First-principles data

When the intermediate in the aqueous cleavage of the Hf-O bond of Hf(OH)3-OZr(OH)3 (a cluster model of doped or mixed HfO2) by F⁻ (3 further explicit waters, etchant at 1 mol/L, a path on which the metal first binds the new group; at this point: with the bond whole and a new group other than water on the metal) is calculated with B3LYP-D4/C-PCM, the Hf-O bond distance (bond to the leaving group) is 2.179 angstrom, the interatomic distance between Hf and F in the new bond is 2.036 angstrom and the ∠(new ligand–central atom–leaving group) is 87 deg.

We ran RPBE on an isolated W adatom on the single-layer Al0.75W0.25/Al(111) surface alloy (remark: not checked against measurements; the adatom is partly embedded, or the surface buckles under it; the added element's arrangement is assumed) and found that its hopping barrier along the easiest diffusion direction is 2.152 eV and its exchange-mechanism migration barrier of the adatom at the surface is 0.516 eV.

When dissolved Sc in Ni2Al3 (P-3m1) (rich limits set by the pure elements or spontaneous vacancies, ignoring other compounds) is calculated with DFT (r2SCAN) (remark: this method missed its lab check; this route is in doubt), the Ni-rich equilibrium activation enthalpy of diffusion via V_Al, with its most stable site as the zero of energy is 2.83 eV and the Q (V_Al mechanism, equilibrium, Al-rich, from the most stable site) is 3.89 eV.

We ran HSE06 on r2SCAN+rVV10 geometries on (Mg,Mo)-codoped HfO₂ in the non-polar Pbcn phase, with Mg on 6.25% and Mo on 6.25% of cation sites (stress-free, one quasi-random Hf28Mg2Mo2O64 cell) (remark: not checked against measurements) and found that its highest occupied electronic level measured from that of the polar Pca2_1 structure, with energies lined up at the anions is -0.28 eV and its conduction band minimum relative to that of the polar Pca21 phase (aligned at the anions) is 0.05 eV.